Calculated properties

| Compound | Case | Method | Remark | Lower limit of log10 of the uptake rate on Ru(0001) over that on SiOCH (250 °C) | Lower limit of log10 of the uptake rate on Ru(0001) over that on SiOCH (350 °C) | Upper limit of log10 of the uptake rate on Ru(0001) over that on SiOCH (250 °C) | Upper limit of log10 of the uptake rate on Ru(0001) over that on SiOCH (350 °C) |
|---|---|---|---|---|---|---|---|
| bare Ru(0001) surface versus a methylated amorphous SiO$_2$ surface used to model SiOCH, with 2.8 Si-CH$_3$ and 1.4 OH per nm² | initial uptake of (1,3-cyclohexadiene)(p-cymene)ruthenium after the inhibitor (dimethylamino)trimethylsilane (100 Pa; a full layer wherever it stays), precursor partial pressure 10 Pa | transition-state theory on r2SCAN+rVV10 (no better than guessing on published processes) | this method missed its lab check on sticking probabilities; first steps on ideal surfaces, not a film's selectivity; one patch of a glass that a learned potential made; the limits are for a further step that takes 1 s or no time; the slab may have a lower form; this approach missed its lab check on selectivity; uptake on Ru(0001) is rough; uptake on SiOCH is rough | 4.6 | 4.0 | 5.8 | 7.0 |